{"compound": "La1 Y3", "space_group": "Cmcm, no. 63", "method": "r²SCAN", "site moments (La) [μB]": 0.22}
{"compound": "Tl3Sc2PaS6", "space_group": "C2/m", "method": "r2SCAN+rVV10", "site moments (Sc) [μB]": 0.03, "site moments (Pa) [μB]": 0.86}
{"compound": "K2HgNpS4", "space_group": "P2/m", "method": "r2SCAN+rVV10", "site moments (Np) [μB]": 2.96}
{"compound": "Ni1 O8 Ru2 Tl1", "space_group": "C2/m, no. 12", "method": "r2SCAN+U", "site moments (Ni) [μB]": -1.58, "site moments (Ru) [μB]": 0.56}
{"compound": "Co4Rh5", "space_group": "I4/mmm", "method": "r²SCAN", "site moments (Co) [μB]": 2.18}
{"compound": "Co2 Te5", "space_group": "C2/c, no. 15", "method": "r²SCAN", "site moments (Co) [μB]": 0.73}
{"compound": "F6 Li1 Pd1 Sr1", "space_group": "C2, no. 5", "method": "r²SCAN", "site moments (Pd) [μB]": 0.61}
{"compound": "Rb2 Sc1 Se4 U1", "space_group": "P2/m, no. 10", "method": "r2SCAN+rVV10", "site moments (Sc) [μB]": 0.09, "site moments (U) [μB]": 2.60}